First-principles data

RhPt3 (space group Fmmm, orthorhombic) | r2SCAN+SOC | density of electronic states g(E) within roughly 0.4 eV on either side of the Fermi level 1.458 states/eV per atom
Li2BaMg2Si2 (space group R-3m, rhombohedral) | HSE06 | density of electronic states g(E) within roughly 0.4 eV on either side of the Fermi level 0.074 states/eV per atom
Ti8SiC3 (space group R-3m, rhombohedral), point defect Hf(Ti) (3-fold site), 1/16 substitution | r2SCAN+SOC | density of electronic states g(E) within roughly 0.4 eV on either side of the Fermi level 0.638 states/eV per atom
Cd4SnSe5 (space group C2/m, monoclinic) | r2SCAN+rVV10 | density of electronic states g(E) within roughly 0.4 eV on either side of the Fermi level 0.097 states/eV per atom
Sc3Cu4Sn2 (space group P31m, trigonal) | PBEsol | density of electronic states g(E) within roughly 0.4 eV on either side of the Fermi level 0.584 states/eV per atom
Y9AgPd5Cu3 (space group Cm, monoclinic), large pair separation | HSE06 | density of electronic states g(E) within roughly 0.4 eV on either side of the Fermi level 0.553 states/eV per atom
TaIrSi (space group Pnma), Ag substituting for Ta, 12.5% Ag | r²SCAN | density of electronic states g(E) within roughly 0.4 eV on either side of the Fermi level 0.370 states/eV per atom
FeOs2RuAl8 (space group Pm) | LDA | density of electronic states g(E) within roughly 0.4 eV on either side of the Fermi level 0.398 states/eV per atom | spin polarization near the Fermi level 5.22 % | maximum site-projected spin moment 0.358 μ_B
La2Ag3GaAl4 (space group P-4m2, tetragonal), point defect V(Al)^{×} (site 3 of 3), periodic cell with 30 atoms | SCAN+rVV10 | density of electronic states g(E) within roughly 0.4 eV on either side of the Fermi level 0.517 states/eV per atom
Cu2SnTe3 (space group Cm, monoclinic), point defect S(Te) (next to 3 Cu and 1 Sn), 1/15 substitution | vdW-DF-cx | density of electronic states g(E) within roughly 0.4 eV on either side of the Fermi level 0.233 states/eV per atom
VMo3Ge5Si3 (space group Pm, monoclinic), point defect v(Si)^{×} (next to 2 Ge, 2 Mo and 2 V), periodic cell with 24 atoms | r²SCAN | density of electronic states g(E) within roughly 0.4 eV on either side of the Fermi level 0.460 states/eV per atom
Nb4Ru (space group P-1, triclinic), point defect V(Nb)^{×} (next to 12 Nb and 2 Ru), periodic cell with 35 atoms | PBEsol | density of electronic states g(E) within roughly 0.4 eV on either side of the Fermi level 0.863 states/eV per atom